Task: estimate the r2SCAN result for Ba3LaV3O12 (Cm, No. 8).
Answer: electron effective mass m_n* (density of states) 5.2 m_0, conduction-band effective DOS at 300 K 3e+20 cm⁻³, energy separation between the two lowest conduction bands 0.04 eV, hole effective mass 21 m_0, m*_DOS,h 14 m_0 and effective density of states for holes at T = 300 K 1.3e+21 cm⁻³

Task: estimate the r2SCAN result for Rb2Pu2O5 (P4/mmm, No. 123).
Answer: electron effective mass m_n* (density of states) 7.8 m_0, conduction-band effective DOS at 300 K 5.4e+20 cm⁻³, energy offset of the next same-spin conduction band 0.06 eV, hole effective mass 3.3 m_0, m*_DOS,h 4.1 m_0 and effective density of states for holes at T = 300 K 2.1e+20 cm⁻³

Task: estimate the r2SCAN result for Rb2ScSi4O10F (P21/m, No. 11).
Answer: electron effective mass m_n* (density of states) 0.51 m_0, conduction-band effective DOS at 300 K 9.2e+18 cm⁻³, energy separation between the two lowest conduction bands 0.25 eV, hole effective mass 35 m_0, m*_DOS,h 15 m_0 and effective density of states for holes at T = 300 K 1.5e+21 cm⁻³

Q: What does r2SCAN+rVV10 give for MgCdSn2P4 (I-4, No. 82)?
A: The electron effective mass m_n* (density of states) is 0.13 m_0, the conduction-band effective DOS at 300 K is 1.2e+18 cm⁻³, the energy separation between the two lowest conduction bands is 0.48 eV, the hole effective mass is 0.55 m_0, the m*_DOS,h is 0.86 m_0 and the effective density of states for holes at T = 300 K is 2e+19 cm⁻³.

Q: What does r2SCAN+rVV10 give for K2PdBr2Cl4 (I4/mmm, No. 139)?
A: The electron effective mass m_n* (density of states) is 0.58 m_0, the conduction-band effective DOS at 300 K is 1.1e+19 cm⁻³, the energy separation between the two lowest conduction bands is 0.98 eV, the hole effective mass is 1.4 m_0, the m*_DOS,h is 4.1 m_0 and the effective density of states for holes at T = 300 K is 2.1e+20 cm⁻³.

Q: What does r2SCAN+U give for TlCo(SO4)2 (C2/m, No. 12)?
A: The electron effective mass m_n* (density of states) is 8.4 m_0, the conduction-band effective DOS at 300 K is 6.1e+20 cm⁻³, the energy offset of the next same-spin conduction band is 0.14 eV, the hole effective mass is 3.5 m_0, the m*_DOS,h is 4.7 m_0 and the effective density of states for holes at T = 300 K is 2.5e+20 cm⁻³.

Task: estimate the r2SCAN+rVV10 result for Ca2CdSnCl8 (P2/m, No. 10).
Answer: electron effective mass m_n* (density of states) 3.2 m_0, conduction-band effective DOS at 300 K 1.4e+20 cm⁻³, energy separation between the two lowest conduction bands 0.01 eV, hole effective mass 1.3 m_0, m*_DOS,h 1.8 m_0 and effective density of states for holes at T = 300 K 5.9e+19 cm⁻³

Q: What does r2SCAN give for Rb2Np3HfO12 (R-3m, No. 166)?
A: The electron effective mass m_n* (density of states) is 4.0 m_0, the conduction-band effective DOS at 300 K is 2e+20 cm⁻³, the energy offset of the next same-spin conduction band is 0.03 eV, the m*_DOS,h is 23 m_0, the effective density of states for holes at T = 300 K is 2.7e+21 cm⁻³ and the E(VB) − E(VB−1) in the spin channel of the valence-band maximum is 0.00 eV.

Q: What does r2SCAN give for Ba2CuSi2O7 (P-421m, No. 113)?
A: The electron effective mass m_n* (density of states) is 26 m_0, the conduction-band effective DOS at 300 K is 3.4e+21 cm⁻³, the energy offset of the next same-spin conduction band is 2.51 eV, the hole effective mass is 4.7 m_0, the m*_DOS,h is 9.0 m_0 and the effective density of states for holes at T = 300 K is 6.8e+20 cm⁻³.

Task: estimate the r2SCAN result for Sm2(CN2)3 (C2/m, No. 12).
Answer: electron effective mass m_n* (density of states) 2.4 m_0, conduction-band effective DOS at 300 K 9.1e+19 cm⁻³, energy separation between the two lowest conduction bands 1.13 eV, hole effective mass 2.0 m_0, m*_DOS,h 3.7 m_0 and effective density of states for holes at T = 300 K 1.8e+20 cm⁻³

Q: What does r2SCAN+U+rVV10 give for RbBiVI6 (P312)?
A: The electron effective mass m_n* (density of states) is 2.4 m_0, the conduction-band effective DOS at 300 K is 9.1e+19 cm⁻³, the energy offset of the next same-spin conduction band is 0.01 eV, the hole effective mass is 13 m_0, the m*_DOS,h is 12 m_0 and the effective density of states for holes at T = 300 K is 1e+21 cm⁻³.

Q: What does r2SCAN+U give for CaCrP2O7 (P-1, No. 2)?
A: The electron effective mass m_n* (density of states) is 10 m_0, the conduction-band effective DOS at 300 K is 8.2e+20 cm⁻³, the energy offset of the next same-spin conduction band is 0.00 eV, the m*_DOS,h is 15 m_0, the effective density of states for holes at T = 300 K is 1.5e+21 cm⁻³ and the E(VB) − E(VB−1) in the spin channel of the valence-band maximum is 0.03 eV.

Q: What does r2SCAN give for BaAg8S5 (P21/m, No. 11)?
A: The electron effective mass m_n* (density of states) is 0.34 m_0, the conduction-band effective DOS at 300 K is 4.9e+18 cm⁻³, the energy separation between the two lowest conduction bands is 0.21 eV, the hole effective mass is 0.69 m_0, the m*_DOS,h is 0.67 m_0 and the effective density of states for holes at T = 300 K is 1.4e+19 cm⁻³.

Task: estimate the r2SCAN result for K3AmF7 (Cm, No. 8).
Answer: electron effective mass m_n* (density of states) 24 m_0, conduction-band effective DOS at 300 K 2.9e+21 cm⁻³, energy offset of the next same-spin conduction band 0.31 eV, energy distance to the bottom of the conduction band of opposite spin 1.88 eV, m*_DOS,h 18 m_0 and effective density of states for holes at T = 300 K 2e+21 cm⁻³

Q: What does r2SCAN+rVV10 give for CsYS4 (P4/nbm)?
A: The electron effective mass m_n* (density of states) is 2.3 m_0, the conduction-band effective DOS at 300 K is 8.9e+19 cm⁻³, the energy separation between the two lowest conduction bands is 0.34 eV, the hole effective mass is 0.51 m_0, the m*_DOS,h is 1.3 m_0 and the effective density of states for holes at T = 300 K is 3.5e+19 cm⁻³.

Q: What does r2SCAN give for Sr4PtO6 (R-3c, No. 167)?
A: The electron effective mass m_n* (density of states) is 11 m_0, the conduction-band effective DOS at 300 K is 8.6e+20 cm⁻³, the energy separation between the two lowest conduction bands is 0.00 eV, the hole effective mass is 3.2 m_0, the m*_DOS,h is 4.2 m_0 and the effective density of states for holes at T = 300 K is 2.2e+20 cm⁻³.

Task: estimate the r2SCAN result for Pr3NbO4Cl6 (P63/m, No. 176).
Answer: electron effective mass m_n* (density of states) 4.2 m_0, conduction-band effective DOS at 300 K 2.1e+20 cm⁻³, energy separation between the two lowest conduction bands 0.00 eV, hole effective mass 4.2 m_0, m*_DOS,h 5.6 m_0 and effective density of states for holes at T = 300 K 3.4e+20 cm⁻³

Q: What does r2SCAN+rVV10 give for C15H13ClO5 (P-1, No. 2)?
A: The electron effective mass m_n* (density of states) is 9.8 m_0, the conduction-band effective DOS at 300 K is 7.7e+20 cm⁻³, the energy separation between the two lowest conduction bands is 0.01 eV, the hole effective mass is 31 m_0, the m*_DOS,h is 11 m_0 and the effective density of states for holes at T = 300 K is 8.7e+20 cm⁻³.

Task: estimate the r2SCAN+rVV10 result for LaTeCl (Pnma, No. 62).
Answer: electron effective mass m_n* (density of states) 0.54 m_0, conduction-band effective DOS at 300 K 9.9e+18 cm⁻³, energy separation between the two lowest conduction bands 0.70 eV, hole effective mass 0.93 m_0, m*_DOS,h 1.1 m_0 and effective density of states for holes at T = 300 K 2.9e+19 cm⁻³

Q: What does r2SCAN+rVV10 give for AsSe (P212121, No. 19)?
A: The electron effective mass m_n* (density of states) is 0.90 m_0, the conduction-band effective DOS at 300 K is 2.1e+19 cm⁻³, the energy separation between the two lowest conduction bands is 0.13 eV, the hole effective mass is 1.3 m_0, the m*_DOS,h is 1.2 m_0 and the effective density of states for holes at T = 300 K is 3.5e+19 cm⁻³.

Q: What does r2SCAN+U give for Na3UO4 (P2/c, No. 13)?
A: The electron effective mass m_n* (density of states) is 14 m_0, the conduction-band effective DOS at 300 K is 1.3e+21 cm⁻³, the energy offset of the next same-spin conduction band is 0.19 eV, the m*_DOS,h is 38 m_0, the effective density of states for holes at T = 300 K is 5.9e+21 cm⁻³ and the E(VB) − E(VB−1) in the spin channel of the valence-band maximum is 1.27 eV.

Q: What does r2SCAN give for MgTiO3 (P-1, No. 2)?
A: The electron effective mass m_n* (density of states) is 5.2 m_0, the conduction-band effective DOS at 300 K is 3e+20 cm⁻³, the energy separation between the two lowest conduction bands is 0.55 eV, the hole effective mass is 3.3 m_0, the m*_DOS,h is 3.7 m_0 and the effective density of states for holes at T = 300 K is 1.8e+20 cm⁻³.

Task: estimate the r2SCAN+rVV10 result for Na2Cd3Cl8 (C2/m, No. 12).
Answer: electron effective mass m_n* (density of states) 0.42 m_0, conduction-band effective DOS at 300 K 6.9e+18 cm⁻³, energy separation between the two lowest conduction bands 1.22 eV, hole effective mass 3.5 m_0, m*_DOS,h 7.1 m_0 and effective density of states for holes at T = 300 K 4.7e+20 cm⁻³

Q: What does r2SCAN+rVV10 give for (C4H6O2N2)(C4H4O4) (P-1, No. 2)?
A: The electron effective mass m_n* (density of states) is 2.3 m_0, the conduction-band effective DOS at 300 K is 9e+19 cm⁻³, the energy separation between the two lowest conduction bands is 2.44 eV, the hole effective mass is 3.2 m_0, the m*_DOS,h is 7.4 m_0 and the effective density of states for holes at T = 300 K is 5.1e+20 cm⁻³.